With r²SCAN, we obtain for inverse Heusler CoMn₂Si a Mn 3d contribution to N(EF) in states per eV per Mn atom of 0.70, a Co 3d contribution to N(EF) in states per eV per Co atom of 0.18 and a Si 3p contribution to N(EF) in states per eV per Si atom of 0.13.